First-principles data

cubic K2CsSb by LDA => theoretical lowest direct bandgap 1.264 eV [measured: band gap 1.0 eV]